Simulation summary

Calculations on tetragonal Ba-Ag-Au-Zn compound BaAgAu₂Zn [I4̄m2, tetragonal] with DFT-PBEsol yield a resistivity times mean free path, ρλ (in the basal plane) of 15.20 10⁻¹⁶ Ω m², a resistivity times mean free path, ρλ (along c) of 14.66 10⁻¹⁶ Ω m², a Poisson's ratio (Hill average) of 0.426, a longitudinal speed of sound in a polycrystal of 2.806 km/s, a transverse speed of sound in a polycrystal of 1.006 km/s and an elastic Debye temperature of 119.9 K. With DFT-r2SCAN, we obtain for PtIn [P63/mmc] a resistivity times mean free path, ρλ (in the basal plane) of 10.61 10⁻¹⁶ Ω m² and a resistivity times mean free path, ρλ (along c) of 19.68 10⁻¹⁶ Ω m². Calculations on tetragonal Pd-Ni-Cu-Al compound PdNiCuAl [I4̄m2, tetragonal] with DFT-r2SCAN yield a resistivity times mean free path, ρλ (in the basal plane) of 14.35 10⁻¹⁶ Ω m² and a resistivity times mean free path, ρλ (along c) of 6.465 10⁻¹⁶ Ω m². Calculations on tetragonal W-Cu compound WCu₄ [I4/mmm, tetragonal] with DFT-PBEsol yield a resistivity times mean free path, ρλ (in the basal plane) of 7.568 10⁻¹⁶ Ω m², a resistivity times mean free path, ρλ (along c) of 17.71 10⁻¹⁶ Ω m², a Poisson's ratio (Hill average) of 0.333, a longitudinal speed of sound in a polycrystal of 4.976 km/s, a transverse speed of sound in a polycrystal of 2.492 km/s and an elastic Debye temperature of 360.9 K. Calculations on WO2 [Fm-3m] (+0.5% biaxial strain in the (001) plane) with DFT-PBEsol yield a resistivity times mean free path, ρλ (in the basal plane) of 5.937 10⁻¹⁶ Ω m², a resistivity times mean free path, ρλ (along c) of 5.376 10⁻¹⁶ Ω m², an energy relative to the unstrained cell of 0.148 meV/atom and a mean in-plane stress, positive in tension of 0.654 GPa. Calculations on rhombohedral Hf₂AuC (hafnium gold carbide) [R3m, rhombohedral] with DFT-r2SCAN yield a resistivity times mean free path, ρλ (in the basal plane) of 8.121 10⁻¹⁶ Ω m² and a resistivity times mean free path, ρλ (along c) of 18.19 10⁻¹⁶ Ω m². Calculations on trigonal V-Ru compound V₂Ru [P3̄m1, trigonal] with DFT-PBEsol yield a resistivity times mean free path, ρλ (in the basal plane) of 11.38 10⁻¹⁶ Ω m², a resistivity times mean free path, ρλ (along c) of 9.530 10⁻¹⁶ Ω m², a Poisson's ratio (Hill average) of 0.306, a longitudinal speed of sound in a polycrystal of 6.875 km/s, a transverse speed of sound in a polycrystal of 3.632 km/s and an elastic Debye temperature of 514.6 K. Calculations on rhombohedral Ag-Cu-Al compound AgCuAl₂ [R3m, rhombohedral] with DFT-PBEsol yield a resistivity times mean free path, ρλ (in the basal plane) of 8.608 10⁻¹⁶ Ω m², a resistivity times mean free path, ρλ (along c) of 10.89 10⁻¹⁶ Ω m², a Poisson's ratio (Hill average) of 0.358, a longitudinal speed of sound in a polycrystal of 5.027 km/s, a transverse speed of sound in a polycrystal of 2.364 km/s and an elastic Debye temperature of 322.6 K.